Compound, Symmetry, Case, Theory, Remark, Result
Br5 Rb4 Tl1, I4, -, HSE06, -, "c44 4.14 GPa; ω_max(Γ) of the simulation cell 87.08 cm-1; VRH Poisson's ratio 0.286; speed of sound (longitudinal, polycrystalline) 2.418 km/s; transverse sound velocity v_t of the polycrystalline aggregate 1.325 km/s; Debye temperature derived from elastic moduli 126.9 K"
Hf2 S2 Se4 Sn1, P3m1, -, PET-OMAD-S+D3(BJ) (machine-learned potential), -, c44 18.61 GPa; VRH Poisson's ratio 0.229
Fe4 Sn3, I4/mmm, -, PET-OMat-S (machine-learned potential), doubtful: the cell is unstable against strain in DFT, c44 2.85 GPa; VRH Poisson's ratio 0.363
C1 Ge3 Si3 Sn1, P3m1, -, SevenNet-0 (machine-learned potential), -, "c44 31.93 GPa; VRH Poisson's ratio 0.319; Vickers hardness (empirical model) 4.873 GPa; speed of sound (longitudinal, polycrystalline) 5.248 km/s; transverse sound velocity v_t of the polycrystalline aggregate 2.706 km/s; Debye temperature derived from elastic moduli 330.2 K"
YInCu2O4, R-3m, 1 + 1 superlattice, PET-OMat-S (machine-learned potential), -, "c44 40.43 GPa; VRH Poisson's ratio 0.298; speed of sound (longitudinal, polycrystalline) 5.902 km/s; transverse sound velocity v_t of the polycrystalline aggregate 3.168 km/s; Debye temperature derived from elastic moduli 427.5 K"
Ag1 Ca1 Sr2, P4mm, -, SevenNet-0 (machine-learned potential), -, "c44 7.89 GPa; VRH Poisson's ratio 0.314; speed of sound (longitudinal, polycrystalline) 3.019 km/s; transverse sound velocity v_t of the polycrystalline aggregate 1.574 km/s; Debye temperature derived from elastic moduli 154.5 K"
Cd2 Cs1 P2 Rb1, P4mm, -, PET-MAD-S 1.6+D3(BJ) (machine-learned potential), -, "c44 13.67 GPa; VRH Poisson's ratio 0.243; speed of sound (longitudinal, polycrystalline) 3.217 km/s; transverse sound velocity v_t of the polycrystalline aggregate 1.874 km/s; Debye temperature derived from elastic moduli 204.0 K"
Cs1 I6 In1 Sr1, P312, -, PET-MAD-S 1.6 (machine-learned potential), -, "c44 4.19 GPa; VRH Poisson's ratio 0.371; speed of sound (longitudinal, polycrystalline) 1.764 km/s; transverse sound velocity v_t of the polycrystalline aggregate 0.799 km/s; Debye temperature derived from elastic moduli 71.35 K"
Mg1 Pd2 Zr1, P6_3/mmc, -, PET-OMAD-S (machine-learned potential), -, "c44 29.42 GPa; VRH Poisson's ratio 0.358; speed of sound (longitudinal, polycrystalline) 4.769 km/s; transverse sound velocity v_t of the polycrystalline aggregate 2.242 km/s; Debye temperature derived from elastic moduli 289.3 K"
As2 Ga1 In2 P1, P3m1, -, GGA-PBEsol, -, "c44 28.72 GPa; VRH Poisson's ratio 0.280; Vickers hardness (empirical model) 4.861 GPa; speed of sound (longitudinal, polycrystalline) 4.489 km/s; transverse sound velocity v_t of the polycrystalline aggregate 2.482 km/s; Debye temperature derived from elastic moduli 280.0 K"
C1 Ga1 Hf2, P6_3/mmc, -, MACE-MPA-0 (machine-learned potential), -, "c44 89.01 GPa; VRH Poisson's ratio 0.236; speed of sound (longitudinal, polycrystalline) 4.604 km/s; transverse sound velocity v_t of the polycrystalline aggregate 2.707 km/s; Debye temperature derived from elastic moduli 351.4 K"
As1 Ta1 Y1, I4/mmm, -, HSEsol, -, c44 83.88 GPa; VRH Poisson's ratio 0.260
BaBi2O6, P-31m, -, GGA-PBEsol, -, "c44 29.36 GPa; VRH Poisson's ratio 0.319; speed of sound (longitudinal, polycrystalline) 4.084 km/s; transverse sound velocity v_t of the polycrystalline aggregate 2.105 km/s; Debye temperature derived from elastic moduli 271.3 K"
anti-CdI2-type dititanium oxide, -, -, PET-OMAD-S (machine-learned potential), -, "c44 105.3 GPa; VRH Poisson's ratio 0.260; speed of sound (longitudinal, polycrystalline) 7.796 km/s; transverse sound velocity v_t of the polycrystalline aggregate 4.441 km/s; Debye temperature derived from elastic moduli 644.1 K"
InGa2TeSe2, P3m1, -, rVV10, -, c44 9.76 GPa; VRH Poisson's ratio 0.271
ordered Hf2Se0.5S0.5, P-6m2, -, PET-MAD-S 1.6 (machine-learned potential), -, "c44 90.70 GPa; VRH Poisson's ratio 0.249; speed of sound (longitudinal, polycrystalline) 4.184 km/s; transverse sound velocity v_t of the polycrystalline aggregate 2.420 km/s; Debye temperature derived from elastic moduli 294.1 K"
Mg1 S1 Se7 Zn7, P3m1, -, PET-MAD-S 1.6 (machine-learned potential), -, "c44 21.93 GPa; VRH Poisson's ratio 0.304; speed of sound (longitudinal, polycrystalline) 4.448 km/s; transverse sound velocity v_t of the polycrystalline aggregate 2.359 km/s; Debye temperature derived from elastic moduli 276.9 K"
Cd1 Mg2 Se4 Zn1, I-42m, -, PET-OMAD-S+D3(BJ) (machine-learned potential), -, "c44 20.59 GPa; VRH Poisson's ratio 0.375; speed of sound (longitudinal, polycrystalline) 4.040 km/s; transverse sound velocity v_t of the polycrystalline aggregate 1.808 km/s; Debye temperature derived from elastic moduli 208.3 K"
Au1 Cs1 H2, R-3m, -, PET-MAD-S 1.6 (machine-learned potential), doubtful: it relaxed to a cell whose proportions differ from the given one's by over 8%, "c44 8.78 GPa; VRH Poisson's ratio 0.210; speed of sound (longitudinal, polycrystalline) 2.062 km/s; transverse sound velocity v_t of the polycrystalline aggregate 1.249 km/s; Debye temperature derived from elastic moduli 136.4 K"
Ag1 Br4 Li1 Zn1, I-4, -, optB88-vdW, -, "c44 7.41 GPa; ω_max(Γ) of the simulation cell 306.7 cm-1; ΔE_mix vs. I-4 Ag2ZnBr4 and I-4 Li2ZnBr4 5.089 meV per atom; VRH Poisson's ratio 0.371; speed of sound (longitudinal, polycrystalline) 2.517 km/s; transverse sound velocity v_t of the polycrystalline aggregate 1.139 km/s"
Ge1 Mn4 Pd4, I4/mmm, -, PET-OMat-S (machine-learned potential), not the ground state, "c44 52.61 GPa; VRH Poisson's ratio 0.380; speed of sound (longitudinal, polycrystalline) 4.014 km/s; transverse sound velocity v_t of the polycrystalline aggregate 1.766 km/s; Debye temperature derived from elastic moduli 241.2 K"
InAl4As4Sb, R3m, -, PET-MAD-S 1.6+D3(BJ) (machine-learned potential), -, "c44 29.97 GPa; VRH Poisson's ratio 0.276; Vickers hardness (empirical model) 4.987 GPa; speed of sound (longitudinal, polycrystalline) 4.986 km/s; transverse sound velocity v_t of the polycrystalline aggregate 2.772 km/s; Debye temperature derived from elastic moduli 314.8 K"
ordered MgS0.8Te0.2, I-4m2, -, SevenNet-0 (machine-learned potential), -, "c44 19.60 GPa; VRH Poisson's ratio 0.339; speed of sound (longitudinal, polycrystalline) 5.184 km/s; transverse sound velocity v_t of the polycrystalline aggregate 2.559 km/s; Debye temperature derived from elastic moduli 292.3 K"
Al1 Au1 Ni1 Zr1, P-6m2, -, SevenNet-0 (machine-learned potential), -, "c44 32.22 GPa; VRH Poisson's ratio 0.399; speed of sound (longitudinal, polycrystalline) 4.523 km/s; transverse sound velocity v_t of the polycrystalline aggregate 1.854 km/s; Debye temperature derived from elastic moduli 243.5 K"
ordered Cs1.5Na1.5P, R-3m, -, PET-OMat-S (machine-learned potential), -, "c44 4.25 GPa; VRH Poisson's ratio 0.379; speed of sound (longitudinal, polycrystalline) 2.339 km/s; transverse sound velocity v_t of the polycrystalline aggregate 1.032 km/s; Debye temperature derived from elastic moduli 101.8 K"
Al1 As2 Ga2 P1, I-4m2, -, PET-OMat-S (machine-learned potential), -, "c44 52.07 GPa; VRH Poisson's ratio 0.243; Vickers hardness (empirical model) 6.220 GPa; speed of sound (longitudinal, polycrystalline) 5.354 km/s; transverse sound velocity v_t of the polycrystalline aggregate 3.120 km/s; Debye temperature derived from elastic moduli 363.9 K"
TaFePtPd, I-4m2, -, PET-OMat-S (machine-learned potential), -, "c44 123.7 GPa; VRH Poisson's ratio 0.255; speed of sound (longitudinal, polycrystalline) 4.083 km/s; transverse sound velocity v_t of the polycrystalline aggregate 2.343 km/s; Debye temperature derived from elastic moduli 314.6 K"
In2 Se6 Zn3, R3, -, PET-OMat-S+D3(BJ) (machine-learned potential), -, "c44 17.20 GPa; VRH Poisson's ratio 0.283; speed of sound (longitudinal, polycrystalline) 3.636 km/s; transverse sound velocity v_t of the polycrystalline aggregate 2.000 km/s; Debye temperature derived from elastic moduli 226.2 K"
Te2As2Se, R-3m, -, MACE-MPA-0+D3(BJ) (machine-learned potential), -, c44 11.00 GPa; VRH Poisson's ratio 0.298
C3 Si2 V1, P3m1, -, PET-OMat-S (machine-learned potential), -, "c44 66.38 GPa; VRH Poisson's ratio 0.277; speed of sound (longitudinal, polycrystalline) 9.591 km/s; transverse sound velocity v_t of the polycrystalline aggregate 5.327 km/s; Debye temperature derived from elastic moduli 797.2 K"
Cl6 Cs1 Ga1 Sn1, P312, -, MACE-MPA-0+D3(BJ) (machine-learned potential), -, "c44 6.19 GPa; VRH Poisson's ratio 0.430; speed of sound (longitudinal, polycrystalline) 2.631 km/s; transverse sound velocity v_t of the polycrystalline aggregate 0.921 km/s; Debye temperature derived from elastic moduli 95.51 K"
C3 Mo1 N3 Ti5, P3m1, -, PET-MAD-S 1.6 (machine-learned potential), -, "c44 184.9 GPa; VRH Poisson's ratio 0.252; speed of sound (longitudinal, polycrystalline) 9.180 km/s; transverse sound velocity v_t of the polycrystalline aggregate 5.289 km/s; Debye temperature derived from elastic moduli 813.8 K"